In₃Ga₂AlP₆ [Pm] by PET-OMat-S (machine-learned potential) => formation energy -0.34 eV per atom
SnGeBi4Te8 [Cm] by PET-OMAD-S+D3(BJ) (machine-learned potential) => formation energy -0.21 eV per atom